{"formula": "In2PbF4", "sg": "I4/mmm, tetragonal", "case": "two-dimensional structure, N = 3 layers", "xc": "DFT (LDA)", "IP [eV]": 4.8}
{"formula": "ThNAt", "sg": "P4/nmm, tetragonal", "case": "two-dimensional structure, 1L", "xc": "MS0", "IP [eV]": 5.8}
{"formula": "Hf2Sn2PtSe10", "case": "sheet", "xc": "vdW-DF-C09", "IP [eV]": 5.9}
{"formula": "(11-20)-oriented NaF3 surface", "sg": "R-3m, rhombohedral", "case": "3.7 Å thick", "xc": "vdW-DF2", "IP [eV]": 8.8}
{"formula": "(110)-oriented CdO surface", "sg": "Pm-3n, cubic", "case": "8.8 Å thick", "xc": "DFT-PBEsol", "IP [eV]": 5.8}
{"formula": "PbO2", "case": "(110) film, about 9 Å thick, with S for the outermost O", "xc": "vdW-DF2", "IP [eV]": 7.0}
{"formula": "SrHN", "sg": "Pnma", "case": "(001) surface, 11.1 Å film", "xc": "vdW-DF-cx", "IP [eV]": 2.6}
{"formula": "(100)-oriented HfSe surface", "sg": "I41md, tetragonal", "case": "10.6 Å thick", "xc": "r²SCAN+rVV10", "IP [eV]": 4.2}
{"formula": "GaAl2N3", "sg": "I-4m2", "case": "(100) surface, 9.4 Å film", "xc": "DFT (LDA)", "IP [eV]": 5.9}
{"formula": "(11-20)-oriented ordered Ba0.5Sr0.5Cl2 surface", "sg": "R-3m, rhombohedral", "case": "10.0 Å thick", "xc": "PBEsol+D3(BJ)", "IP [eV]": 6.2}
{"formula": "(010)-oriented ZrVS4 surface", "sg": "Pc, monoclinic", "case": "6.0 Å thick", "xc": "hybrid DFT (HSE06)", "IP [eV]": 7.0}
{"formula": "(110)-oriented AgP3O8 surface", "sg": "C2/m, monoclinic", "case": "4.1 Å thick", "xc": "hybrid DFT (HSE06)", "IP [eV]": 8.2}
{"formula": "Mg2Si", "sg": "Fm-3m", "case": "(111) surface, 7.3 Å film", "xc": "DFT (LDA)", "IP [eV]": 3.6}
{"formula": "(010)-oriented TiCu3O4 surface", "sg": "Cm, monoclinic", "case": "5.9 Å thick", "xc": "DFT (r2SCAN)", "IP [eV]": 5.6}
{"formula": "(100)-oriented In2BPAs2 surface", "sg": "Imm2, orthorhombic", "case": "7.6 Å thick", "xc": "hybrid DFT (HSE06)", "IP [eV]": 4.7}
{"formula": "(010)-oriented Pb3SSe2 surface", "sg": "P21/m, monoclinic", "case": "4.3 Å thick", "xc": "TASK", "IP [eV]": 4.9}
{"formula": "(001)-oriented Rb2SbF5 surface", "sg": "Cmcm, orthorhombic", "case": "16.9 Å thick", "xc": "DFT (LDA)", "IP [eV]": 6.6}
{"formula": "YInO3", "sg": "Pnma", "case": "(100) surface, 8.7 Å film", "xc": "vdW-DF-cx", "IP [eV]": 5.9}
{"formula": "(001)-oriented RbSbS2 surface", "sg": "P-1, triclinic", "case": "11.5 Å thick", "xc": "DFT-PBEsol", "IP [eV]": 4.6}
{"formula": "(11-20)-oriented ilmenite NiTiO3 surface", "sg": "R-3, rhombohedral", "case": "7.5 Å thick", "xc": "hybrid DFT (HSE06)", "remark": "not the ground state", "IP [eV]": 7.6}
{"formula": "(010)-oriented LaPTe surface", "sg": "Pnma, orthorhombic", "case": "4.0 Å thick", "xc": "HSEsol", "IP [eV]": 5.6}
{"formula": "CaS2O6", "case": "sheet", "xc": "DFT (r2SCAN)", "IP [eV]": 8.5}
{"formula": "ordered InTe0.375Se0.375S0.25", "case": "two-dimensional structure", "xc": "GAM", "IP [eV]": 5.6}
{"formula": "(110)-oriented Cd2OTe surface", "sg": "I-42d, tetragonal", "case": "6.1 Å thick", "xc": "DFT-PBEsol", "IP [eV]": 5.2}